DFT results

Task: estimate the HSE06 hybrid DFT result for an O atom (bonded to 1 Si at 1.62 Å and 2 Hf at 2.08 to 2.48 Å; 2.8 Å from the defect's centre; 0.2 Å into the monoclinic HfO2 from the interface) at an O vacancy (charge 0; 0.6 Å into the amorphous SiO2 from the interface) in a stack of monoclinic HfO2(001) film on an amorphous SiO2 substrate (remark: one small model of the interface).
Answer: ground-state O partial charge from intrinsic atomic orbitals -0.87 e

Task: estimate the HSE06 hybrid DFT result for an O atom (bonded to 2 Si at 1.59 Å with an angle of 164°; 5.7 Å from the defect's centre; 5.9 Å into the amorphous SiO2 from the other interface) at interstitial H (charge +1; 4.8 Å into the amorphous SiO2 from the interface) in a stack of SiO2 on Si(001) under 1.5% biaxial compression (remark: one small model of the interface).
Answer: ground-state O partial charge from intrinsic atomic orbitals -0.93 e